At the DFT (r2SCAN) level, an In atom (with a share of the trapped electrons; neighbours O at 2.12, 2.20, 2.25, 2.40 and 2.59 Å; nearest metal In at 2.70 Å; 2.92 Å from the defect) at interstitial H (charge -1; as a hydroxyl; nearest metals Ga at 2.3 Å, Ga at 2.6 Å, In at 2.6 Å, In at 2.9 Å and Ga at 3.1 Å) in non-crystalline In-Ga oxide of metal composition In:Ga = 1:1 (remark: not checked against measurements; a learned potential made the glass; metals trap two of the electrons, and in HSE06 such forms are almost never as stable as charge +1; includes a lasting rearrangement of the glass; without the cell's charged background, about 0.2 eV higher per unit of positive charge; with the core hole its sign may differ) shows a ΔE$_B$(In 1s, initial state) with respect to the pristine-film In average of 0.50 eV and an initial-state contribution to the In 1s binding energy shift, referenced to the same atom with no defect present of 0.75 eV.
At the DFT (r2SCAN) level, an In atom (bonded to 6 O; 2.49 Å from the defect) at an O vacancy holding one H (charge -1; as H on metal; the missing O was bonded to 3 In and 1 Zn; nearest metals In at 1.9 Å, In at 2.1 Å, In at 2.6 Å, Zn at 2.7 Å and In at 2.9 Å) in amorphous In-Zn oxide (In:Zn = 2:1) (remark: not checked against measurements; a learned potential made the glass; it may ionize in a larger cell; metals trap two of the electrons, and in HSE06 such forms are almost never as stable as charge +1; without the cell's charged background, about 0.2 eV higher per unit of positive charge; with the core hole its sign may differ) shows a ΔE$_B$(In 1s, initial state) with respect to the pristine-film In average of 0.26 eV and an initial-state contribution to the In 1s binding energy shift, referenced to the same atom with no defect present of 0.26 eV.
According to DFT (r2SCAN), an In atom (bonded to 5 O; to 6 O without the defect; 2.13 Å from the defect) at an O vacancy with one H 3.4 Å away (charge -1; as H on metal; the missing O was bonded to 1 In, 1 Ga and 2 Zn; the metals nearest to the vacant site are In at 1.4 Å, In at 2.1 Å, In at 2.1 Å, Zn at 3.0 Å and Ga at 3.4 Å) in non-crystalline In–Ga–Zn oxide with [In]:[Ga]:[Zn] = 4:2:3 (remark: not checked against measurements; a learned potential made the glass; metals trap two of the electrons, and in HSE06 such forms are almost never as stable as charge +1; without the cell's charged background, about 0.2 eV higher per unit of positive charge; with the core hole its sign may differ) has a ΔE$_B$(In 1s, initial state) with respect to the pristine-film In average of 0.33 eV and an initial-state contribution to the In 1s binding energy shift, referenced to the same atom with no defect present of 0.40 eV.
According to DFT (r2SCAN), an In atom (bonded to 6 O; 2.43 Å from the defect) at interstitial H (charge +1; as a hydroxyl; nearest metals In at 2.4 Å, In at 2.4 Å, In at 2.7 Å, Ga at 2.7 Å and Ga at 2.9 Å) in amorphous In-Ga oxide (In:Ga = 2:1) (remark: not checked against measurements; a learned potential made the glass; without the cell's charged background, about 0.2 eV higher per unit of positive charge; with the core hole its sign may differ) has a ΔE$_B$(In 1s, initial state) with respect to the pristine-film In average of 0.32 eV and an initial-state contribution to the In 1s binding energy shift, referenced to the same atom with no defect present of 0.17 eV.
According to DFT (r2SCAN), an In atom (bonded to 5 O; 3.87 Å from the defect) at an O vacancy (charge +2; the missing O was bonded to 2 Ga and 1 Zn; nearest metals Ga at 1.7 Å, Ga at 2.3 Å, Zn at 2.5 Å, Ga at 3.4 Å and Zn at 3.7 Å) in non-crystalline In–Ga–Zn oxide with [In]:[Ga]:[Zn] = 2:3:1 (remark: not checked against measurements; a learned potential made the glass; includes a lasting rearrangement of the glass; without the cell's charged background, about 0.2 eV higher per unit of positive charge; with the core hole its sign may differ) has a ΔE$_B$(In 1s, initial state) with respect to the pristine-film In average of 0.04 eV and an initial-state contribution to the In 1s binding energy shift, referenced to the same atom with no defect present of 0.13 eV.
According to DFT (r2SCAN), an In atom (bonded to 6 O; 3.75 Å from the defect) at interstitial H (charge -1; as a hydroxyl; nearest metals Zn at 2.3 Å, Zn at 2.4 Å, Zn at 2.5 Å, Zn at 2.6 Å and In at 2.8 Å) in amorphous In-Ga-Zn oxide (In:Ga:Zn = 2:1:3) (remark: not checked against measurements; a learned potential made the glass; metals trap two of the electrons, and in HSE06 such forms are almost never as stable as charge +1; includes a lasting rearrangement of the glass; without the cell's charged background, about 0.2 eV higher per unit of positive charge; with the core hole its sign may differ) has a ΔE$_B$(In 1s, initial state) with respect to the pristine-film In average of -0.06 eV and an initial-state contribution to the In 1s binding energy shift, referenced to the same atom with no defect present of 0.12 eV.
At the DFT (r2SCAN) level, an In atom (bonded to 6 O; 2.71 Å from the defect) at interstitial H (charge -1; as a hydroxyl; nearest metals Zn at 2.4 Å, In at 2.6 Å, In at 2.7 Å, Ga at 2.9 Å and Zn at 2.9 Å) in non-crystalline In–Ga–Zn oxide with [In]:[Ga]:[Zn] = 1:1:2 (remark: not checked against measurements; a learned potential made the glass; it may ionize in a larger cell; metals trap two of the electrons, and in HSE06 such forms are almost never as stable as charge +1; includes a lasting rearrangement of the glass; without the cell's charged background, about 0.2 eV higher per unit of positive charge; with the core hole its sign may differ) shows a ΔE$_B$(In 1s, initial state) with respect to the pristine-film In average of 0.39 eV and an initial-state contribution to the In 1s binding energy shift, referenced to the same atom with no defect present of 0.43 eV.
At the DFT (r2SCAN) level, an In atom (bonded to 5 O; to 6 O without the defect; 2.45 Å from the defect) at an O vacancy (charge 0; the missing O was bonded to 3 In; nearest metals In at 1.8 Å, In at 1.9 Å, In at 2.4 Å, Zn at 3.0 Å and In at 3.8 Å) in non-crystalline In-Zn oxide of metal composition In:Zn = 5:1 (remark: not checked against measurements; a learned potential made the glass; with the core hole its sign may differ) shows a ΔE$_B$(In 1s, initial state) with respect to the pristine-film In average of 0.35 eV and an initial-state contribution to the In 1s binding energy shift, referenced to the same atom with no defect present of 0.34 eV.
According to DFT (r2SCAN), an In atom (bonded to 6 O; 3.49 Å from the defect) at an O vacancy holding one H (charge +1; as H on metal; the missing O was bonded to 1 In and 2 Ga; nearest metals Ga at 1.9 Å, Ga at 2.2 Å, In at 2.8 Å, In at 3.4 Å and In at 3.5 Å) in non-crystalline In–Ga–Zn oxide with [In]:[Ga]:[Zn] = 3:1:1 (remark: not checked against measurements; a learned potential made the glass; without the cell's charged background, about 0.2 eV higher per unit of positive charge; with the core hole its sign may differ) has a ΔE$_B$(In 1s, initial state) with respect to the pristine-film In average of -0.32 eV and an initial-state contribution to the In 1s binding energy shift, referenced to the same atom with no defect present of 0.14 eV.
At the DFT (r2SCAN) level, an In atom (bonded to 5 O; to 6 O without the defect; 2.69 Å from the defect) at an O vacancy holding one H (charge +1; as H on metal; the missing O was bonded to 3 In and 1 Zn; nearest metals In at 2.0 Å, In at 2.3 Å, Zn at 2.6 Å, In at 2.7 Å and In at 3.6 Å) in non-crystalline In-Zn oxide of metal composition In:Zn = 1:3 (remark: not checked against measurements; a learned potential made the glass; without the cell's charged background, about 0.2 eV higher per unit of positive charge; with the core hole its sign may differ) shows a ΔE$_B$(In 1s, initial state) with respect to the pristine-film In average of 0.16 eV and an initial-state contribution to the In 1s binding energy shift, referenced to the same atom with no defect present of 0.17 eV.
At the DFT (r2SCAN) level, an In atom (bonded to 6 O; 3.44 Å from the defect) at an O vacancy with one H 2.3 Å away (charge -1; as H on metal; the missing O was bonded to 2 In and 1 Ga; the metals nearest to the vacant site are Ga at 1.4 Å, In at 1.8 Å, In at 2.2 Å, Ga at 3.3 Å and Zn at 3.5 Å) in InGaZnO$_4$ quenched into the amorphous state at 3 K ps⁻¹ (remark: not checked against measurements; a learned potential made the glass; metals trap two of the electrons, and in HSE06 such forms are almost never as stable as charge +1; without the cell's charged background, about 0.2 eV higher per unit of positive charge; with the core hole its sign may differ) shows a ΔE$_B$(In 1s, initial state) with respect to the pristine-film In average of -0.17 eV and an initial-state contribution to the In 1s binding energy shift, referenced to the same atom with no defect present of -0.01 eV.
According to DFT (r2SCAN), an In atom (bonded to 5 O; to 6 O without the defect; 2.38 Å from the defect) at an O vacancy (charge 0; the missing O was bonded to 2 In, 1 Ga and 1 Zn; nearest metals Zn at 1.7 Å, Ga at 1.7 Å, In at 2.4 Å, In at 2.4 Å and Ga at 3.3 Å) in non-crystalline In–Ga–Zn oxide with [In]:[Ga]:[Zn] = 4:1:1 (remark: not checked against measurements; a learned potential made the glass; with the core hole its sign may differ) has a ΔE$_B$(In 1s, initial state) with respect to the pristine-film In average of 0.44 eV and an initial-state contribution to the In 1s binding energy shift, referenced to the same atom with no defect present of 0.38 eV.
According to DFT (r2SCAN), an In atom (bonded to 4 O; to 5 O without the defect; 2.61 Å from the defect) at an O vacancy (charge 0; the missing O was bonded to 2 In and 1 Ga; nearest metals In at 1.7 Å, Ga at 1.8 Å, In at 2.6 Å, Zn at 3.7 Å and Ga at 3.8 Å) in non-crystalline In–Ga–Zn oxide with [In]:[Ga]:[Zn] = 10:1:1 (remark: not checked against measurements; a learned potential made the glass; with the core hole its sign may differ) has a ΔE$_B$(In 1s, initial state) with respect to the pristine-film In average of 0.41 eV and an initial-state contribution to the In 1s binding energy shift, referenced to the same atom with no defect present of 0.33 eV.
According to DFT (r2SCAN), an In atom (bonded to 6 O; 3.94 Å from the defect) at interstitial H (charge -1; as a hydroxyl; nearest metals In at 2.5 Å, In at 2.6 Å, In at 2.7 Å, In at 2.9 Å and In at 3.0 Å) in In$_2$O$_3$ in the amorphous state (remark: not checked against measurements; a learned potential made the glass; it may ionize in a larger cell; metals trap two of the electrons, and in HSE06 such forms are almost never as stable as charge +1; without the cell's charged background, about 0.2 eV higher per unit of positive charge; with the core hole its sign may differ) has a ΔE$_B$(In 1s, initial state) with respect to the pristine-film In average of -0.32 eV and an initial-state contribution to the In 1s binding energy shift, referenced to the same atom with no defect present of -0.14 eV.
At the DFT (r2SCAN) level, an In atom (bonded to 5 O and 1 H; to 5 O without the defect; 1.85 Å from the defect) at interstitial H (charge -1; as H on metal; nearest metals In at 1.8 Å, In at 1.9 Å, Zn at 2.9 Å, Zn at 3.0 Å and Zn at 3.2 Å) in non-crystalline In-Zn oxide of metal composition In:Zn = 1:1 (remark: not checked against measurements; a learned potential made the glass; usually not the lowest form at this charge; without the cell's charged background, about 0.2 eV higher per unit of positive charge; with the core hole its sign may differ) shows a ΔE$_B$(In 1s, initial state) with respect to the pristine-film In average of -0.19 eV and an initial-state contribution to the In 1s binding energy shift, referenced to the same atom with no defect present of -0.27 eV.
According to DFT (r2SCAN), an In atom (neighbours O at 2.10, 2.10, 2.22, 2.34 and 2.43 Å; H at 1.82 Å; nearest metal In at 3.23 Å; 1.82 Å from the defect) at interstitial H (charge -1; as H on metal; nearest metals In at 1.8 Å, In at 1.9 Å, Ga at 2.8 Å, In at 3.1 Å and In at 3.4 Å) in amorphous In-Ga oxide (In:Ga = 3:1) (remark: not checked against measurements; a learned potential made the glass; usually not the lowest form at this charge; without the cell's charged background, about 0.2 eV higher per unit of positive charge; with the core hole its sign may differ) has a ΔE$_B$(In 1s, initial state) with respect to the pristine-film In average of 0.10 eV and an initial-state contribution to the In 1s binding energy shift, referenced to the same atom with no defect present of -0.03 eV.
At the DFT (r2SCAN) level, an In atom (with a share of the trapped electrons; neighbours O at 2.15, 2.17, 2.24 and 2.49 Å; nearest metal Zn at 2.72 Å; 3.1 Å from the defect) at interstitial H (charge -1; as a hydroxyl; nearest metals Zn at 2.4 Å, Zn at 2.4 Å, In at 2.6 Å, In at 2.7 Å and Ga at 3.1 Å) in non-crystalline In–Ga–Zn oxide with [In]:[Ga]:[Zn] = 5:1:6 (remark: not checked against measurements; a learned potential made the glass; it may ionize in a larger cell; metals trap two of the electrons, and in HSE06 such forms are almost never as stable as charge +1; without the cell's charged background, about 0.2 eV higher per unit of positive charge; with the core hole its sign may differ) shows a ΔE$_B$(In 1s, initial state) with respect to the pristine-film In average of 0.05 eV and an initial-state contribution to the In 1s binding energy shift, referenced to the same atom with no defect present of -0.49 eV.
According to DFT (r2SCAN), an In atom (bonded to 5 O; 3.41 Å from the defect) at interstitial H (charge -1; as a hydroxyl; nearest metals Zn at 2.0 Å, Zn at 2.3 Å, Zn at 2.5 Å, Zn at 2.5 Å and Zn at 2.8 Å) in non-crystalline In-Zn oxide of metal composition In:Zn = 1:5 (remark: not checked against measurements; a learned potential made the glass; it may ionize in a larger cell; metals trap two of the electrons, and in HSE06 such forms are almost never as stable as charge +1; without the cell's charged background, about 0.2 eV higher per unit of positive charge; with the core hole its sign may differ) has a ΔE$_B$(In 1s, initial state) with respect to the pristine-film In average of 0.28 eV and an initial-state contribution to the In 1s binding energy shift, referenced to the same atom with no defect present of 0.07 eV.
According to DFT (r2SCAN), an In atom (bonded to 5 O and 1 H; to 5 O without the defect; 1.82 Å from the defect) at interstitial H (charge -1; as H on metal; nearest metals Zn at 1.7 Å, In at 1.8 Å, Ga at 2.8 Å, Ga at 2.9 Å and Ga at 3.4 Å) in amorphous In-Ga-Zn oxide (In:Ga:Zn = 1:4:1) (remark: not checked against measurements; a learned potential made the glass; usually not the lowest form at this charge; without the cell's charged background, about 0.2 eV higher per unit of positive charge; with the core hole its sign may differ) has a ΔE$_B$(In 1s, initial state) with respect to the pristine-film In average of -0.28 eV and an initial-state contribution to the In 1s binding energy shift, referenced to the same atom with no defect present of -0.46 eV.
According to DFT (r2SCAN), an In atom (bonded to 6 O; 3.82 Å from the defect) at an O vacancy holding two H (charge 0; as two H on metals; the missing O was bonded to 1 In and 2 Ga; nearest metals Ga at 2.1 Å, In at 2.1 Å, Ga at 2.4 Å, Ga at 3.2 Å and In at 3.7 Å) in non-crystalline In–Ga–Zn oxide with [In]:[Ga]:[Zn] = 3:2:1 (remark: not checked against measurements; a learned potential made the glass; with the core hole its sign may differ) has a ΔE$_B$(In 1s, initial state) with respect to the pristine-film In average of 0.00 eV and an initial-state contribution to the In 1s binding energy shift, referenced to the same atom with no defect present of 0.09 eV.
At the DFT (r2SCAN) level, an In atom (bonded to 5 O; to 6 O without the defect; 2.18 Å from the defect) at an O vacancy (charge +2; the missing O was bonded to 1 In and 2 Ga; nearest metals Ga at 1.9 Å, In at 2.2 Å, Ga at 2.3 Å, Ga at 3.2 Å and Ga at 3.3 Å) in non-crystalline In-Ga oxide of metal composition In:Ga = 1:5 (remark: not checked against measurements; a learned potential made the glass; without the cell's charged background, about 0.2 eV higher per unit of positive charge; with the core hole its sign may differ) shows a ΔE$_B$(In 1s, initial state) with respect to the pristine-film In average of 0.39 eV and an initial-state contribution to the In 1s binding energy shift, referenced to the same atom with no defect present of 0.33 eV.
According to DFT (r2SCAN), an In atom (bonded to 5 O; 3.96 Å from the defect) at an O vacancy holding one H (charge -1; as H on metal; the missing O was bonded to 2 In and 1 Ga; nearest metals Ga at 1.6 Å, In at 2.4 Å, In at 2.5 Å, Ga at 3.2 Å and Ga at 3.4 Å) in non-crystalline In-Ga oxide of metal composition In:Ga = 1:2 (remark: not checked against measurements; a learned potential made the glass; metals trap two of the electrons, and in HSE06 such forms are almost never as stable as charge +1; includes a lasting rearrangement of the glass; without the cell's charged background, about 0.2 eV higher per unit of positive charge; with the core hole its sign may differ) has a ΔE$_B$(In 1s, initial state) with respect to the pristine-film In average of 0.34 eV and an initial-state contribution to the In 1s binding energy shift, referenced to the same atom with no defect present of -0.05 eV.